Computed values

- Mn6MoO12 (space group R-3, No. 148): PBE+U ΔHf -1.96 eV per atom
- Ge2Ti2Te5 (space group P-3m1, No. 164): r2SCAN+rVV10 (remark: doubtful: it includes the strain energy of another functional's geometry) ΔHf -0.36 eV per atom
- TaVO5 (space group I4mm): PW91 ΔHf -2.50 eV per atom
- Ta2O5 (tantalum pentoxide) (space group Pbam, No. 55): PW91 (remark: doubtful: it includes the strain energy of another functional's geometry) ΔHf -2.81 eV per atom [lab value: Ta2O5 (phase not stated): formation enthalpy -486 kcal/mol (298 K)]
- cubic perovskite CaSnO3 (space group Pm-3m): DFT-PBEsol ΔHf -2.17 eV per atom
- BiRuO3 (space group R3c): WC (remark: doubtful: it includes the strain energy of another functional's geometry) ΔHf -1.06 eV per atom
- Ga2AlPAs2 (space group Cm, No. 8): PET-OMat-S (machine-learned potential) ΔHf -0.41 eV per atom
- cristobalite-type boron phosphate: rSCAN ΔHf -2.55 eV per atom
- LiIn3 (space group Pm-3m, No. 221): SCAN (remark: doubtful: it includes the strain energy of another functional's geometry) ΔHf -0.24 eV per atom
- calcite-type indium borate: TPSS (remark: doubtful: it includes the strain energy of another functional's geometry) ΔHf -2.07 eV per atom
- Hg2Mg3S2Se3 (space group R3m): DFT-PBEsol ΔHf -0.83 eV per atom
- HfZrTiGeO8 (space group I-4, No. 82): DFT-PBEsol ΔHf -3.06 eV per atom
- CoPt2NiAl4 (space group Pm, No. 6): r2SCAN+rVV10 (remark: doubtful: it includes the strain energy of another functional's geometry) ΔHf -0.78 eV per atom
- CsReSe4 (space group I41/amd): DFT-PBE ΔHf -0.43 eV per atom
- Ru2Ni2Cu3Al7 (space group P4mm, No. 99): PET-OMat-S (machine-learned potential) ΔHf -0.48 eV per atom
- FeAu3 (space group Pm-3m, No. 221): DFT-PBEsol (remark: not the ground state) ΔHf 0.21 eV per atom
- Cu6GaPb (space group Pmm2, No. 25): DFT-PBEsol ΔHf 0.06 eV per atom
- Hf3Zr (space group Pmm2, No. 25): DFT-PBEsol ΔHf 0.00 eV per atom
- ScInN2 (space group P3m1, No. 156): revPBE ΔHf -0.87 eV per atom
- VRuSi (space group F-43m, No. 216): DFT-PBEsol ΔHf -0.25 eV per atom
- Ba2HgO3 (space group C2/c, No. 15): DFT-PBEsol ΔHf -1.93 eV per atom
- YP (yttrium phosphide) (space group Fm-3m, No. 225): optB86b-vdW (remark: doubtful: it includes the strain energy of another functional's geometry) ΔHf -1.73 eV per atom [lab value: formation enthalpy -73.7 kcal/mol (NaCl type)]
- TiMo3S4Se4 (space group Pmm2, No. 25): DFT (LDA) ΔHf -0.93 eV per atom
- BaLa2HfO6 (space group R32, No. 155): DFT-PBEsol ΔHf -3.10 eV per atom
- W3MoO12 (space group I4mm, No. 107): DFT-r2SCAN (remark: doubtful: it includes the strain energy of another functional's geometry) ΔHf -2.24 eV per atom
- CrMoN2 (space group Pmm2, No. 25): DFT (LDA) ΔHf -0.82 eV per atom
- CaSbO3 (space group Pm-3m, No. 221): DFT-PBE ΔHf -1.76 eV per atom
- InGa3Se3S (space group P3m1, No. 156): rev-vdW-DF2 ΔHf -0.56 eV per atom
- HfTa5C6 (space group P-3m1, No. 164): DFT-PBEsol ΔHf -0.75 eV per atom
- In4N3Sb (space group P3m1, No. 156): DFT-PBE ΔHf 0.20 eV per atom
- In4Te2SeS (space group P3m1, No. 156): PET-MAD-S 1.6+D3(BJ) (machine-learned potential) ΔHf -0.56 eV per atom
- C15 CaAl2 (space group Fd-3m): DFT-r2SCAN ΔHf -0.36 eV per atom [lab value: formation enthalpy -100 kJ/mol]